{"compound": "magnesium oxide MgO", "space_group": "Fm-3m, cubic", "system": "Al-for-Mg substitution paired with a B-for-Mg substitution (Al_Mg–B_Mg), in its lowest form at each charge", "method": "HSE06", "remark": "the supercell may bias an open shell's anisotropy; not checked against measurements", "lowest principal value of the defect elastic dipole, q = +1, Fermi energy at the valence-band maximum (expansion positive) [eV]": -7.6, "middle of the three eigenvalues of the elastic dipole P, charge state q = +1, Fermi level pinned at the VBM, P > 0 for expansion [eV]": -4.0, "highest principal component of the elastic dipole tensor, P_max (charge state +1, Fermi level at the valence band maximum, positive for expansion of the host) [eV]": 5.0}
{"compound": "bare (110) face of InP", "system": "C atom (bonded to 3 H and N; one of 8 alike) of intact adsorbed Hf(NMe2)4, coverage 0.68 per nm²", "method": "r2SCAN ΔSCF on r2SCAN+rVV10 geometries", "remark": "its lab check passed, but had no case like this", "EB(C 1s) (adsorbate-free surface E_vac = 0, calibrated to one experimental line) [eV]": 290.40}
{"compound": "SiO2(101) (α-cristobalite, 4.9 single silanols/nm²)", "system": "reaction O-SiHCl2* + H2O2 → O-SiCl2(OH)* + H2O (oxidant's insertion; following O-H* + SiHCl3 → O-SiHCl2* + HCl; the grafted Si is bonded to one O of the surface), 1.63 nm² cell", "method": "r2SCAN+rVV10", "final length of the Si-O bond formed in the reaction [Å]": 1.62, "final length of the H-O bond formed in the reaction [Å]": 0.98}
{"compound": "vanadium nitride VN", "space_group": "P-6m2, hexagonal", "system": "Sc impurity, rich limits set by the pure elements or spontaneous vacancies, ignoring other compounds", "method": "PBEsol on r2SCAN geometries", "remark": "the same calculation in r2SCAN missed its lab check; this route is in doubt", "equilibrium Ea for V-vacancy-assisted diffusion from the ground-state site, V-rich [eV]": 6.85, "equilibrium Ea for V-vacancy-assisted diffusion from the ground-state site, N-rich [eV]": 4.09}
{"compound": "COH(ads) → CO(ads) + H(ads) on the Ir(100) surface", "method": "RPBE//rev-vdW-DF2", "reaction barrier measured from the adsorbed reactant [eV]": 0.89}
{"compound": "solid Er(C11H24N3)(C5H5)2 (C11H24N3 has SMILES CC(C)[N-]C(=NC(C)(C)C)NC(C)C)", "system": "molecular crystal, space group Pbca, 8 formula units per primitive cell", "method": "rev-vdW-DF2", "density [g/cc]": 1.574, "shortest lattice parameter [Å]": 10.858, "second-longest unit-cell edge [Å]": 14.860, "maximum cell length [Å]": 25.928}
{"compound": "InGaZnO4 in the amorphous state", "system": "O atom (bonded to 1 In and 2 Ga; 3.76 Å from the defect) at an O vacancy with one H 2.7 Å away (charge -1; as H on metal; the missing O was bonded to 1 In and 2 Zn; the metals nearest to the vacant site are Zn at 1.2 Å, Zn at 1.8 Å, In at 2.3 Å, Ga at 2.9 Å and Ga at 2.9 Å)", "method": "r²SCAN", "remark": "such values missed their lab check; a learned potential made the glass; metals trap two of the electrons, and in HSE06 such forms are almost never as stable as charge +1", "¹⁷O QCC (C_Q) [MHz]": 4.60, "asymmetry parameter of the nuclear quadrupole interaction": 0.24}
{"compound": "first intermediate in the aqueous cleavage of the Si-N bond of Si(CH3)2(NH2)-NHSiH3 (a cluster model of SiCN) by two HF", "system": "3 further explicit waters, etchant at 1 mol/L, its parts already together, associative path; at this point: adduct", "method": "B3LYP-D4/C-PCM", "Si(central)–N(leaving) bond length [Å]": 1.770, "length of the new Si-F bond [Å]": 1.787, "∠(new ligand–central atom–leaving group) [degrees]": 88}
{"compound": "CH3OH adsorbed on a (0001) ruthenium surface already carrying 2.5 acetylacetonate groups per square nanometer", "system": "1.59 nm² cell, acac: acetylacetonate", "method": "r2SCAN+rVV10//rev-vdW-DF2", "remark": "the same calculation in rev-vdW-DF2 missed its lab check on clean surfaces; the clean surface's cell may differ in width", "adsorption energy difference from the bare surface (positive if weaker) [eV]": -0.09}
{"compound": "the aqueous oxidation of the Ge-Si bond of Ge(OH)2F-SiH3 (a cluster model of SiGe) by peracetic acid", "system": "3 further explicit waters, etchant at 1 mol/L, multistep oxidation", "method": "LC-ωPBE-D3(BJ)/SMD//B3LYP-D4", "remark": "this method missed its lab check", "G(first intermediate, adduct) − G(separated reactants) at 25 °C [kJ mol⁻¹]": 43.0, "Gibbs energy of the second transition state relative to the separated reactants (Si-O forms and Ge-O breaks, 25 °C) [kJ/mol]": 70.6, "Gibbs energy of the second intermediate relative to the separated reactants, with the bond intact, 25 °C [kJ mol⁻¹]": 69.6, "Gibbs energy of the third transition state relative to the separated reactants (Ge-O forms, Ge-Si breaks, O-O breaks and H transfer, 25 °C) [kJ/mol]": 77.0}
{"compound": "monoclinic HfO2", "space_group": "P21/c", "system": "C on O's site next to a vacancy of O, on the O site with 3 Hf neighbours at a mean 2.08 Å and the O site with 3 Hf neighbours at a mean 2.08 Å, net spin 1 μB at charge +3 and 0 μB at charge +2, in a metastable form at charge +2", "method": "HSE06", "remark": "it has rearranged away from the named sites; one charge is never the lowest (negative U); such values missed their lab check", "relaxation energy in charge state +3, from the equilibrium geometry of charge state +2 [eV]": 1.29, "Huang–Rhys factor in charge state +3, starting from the geometry of charge state +2": 44, "energy of the effective phonon mode at charge +3, 1D configuration coordinate for the +3/+2 transition [meV]": 25, "relaxation energy in charge state +2, from the equilibrium geometry of charge state +3 [eV]": 1.09, "Huang–Rhys factor in charge state +2, starting from the geometry of charge state +3": 37, "energy of the effective phonon mode at charge +2, 1D configuration coordinate for the +3/+2 transition [meV]": 24}
{"compound": "In-Ga-O in the amorphous phase (In:Ga at. ratio 1:5)", "system": "O atom (bonded to 2 In and 1 Ga at 1.93 to 2.25 Å), defect-free, quenched sample 3", "method": "r²SCAN", "remark": "such values missed their lab check; a learned potential made the glass", "¹⁷O QCC (C_Q) [MHz]": -2.58, "asymmetry parameter of the nuclear quadrupole interaction": 0.68}